DFT results

When monoclinic YSeCl (P2$_1$/m, no. 11) is calculated with derived from perturbation theory for the dielectric response (r2SCAN), the in-plane birefringence Δn is 0.141.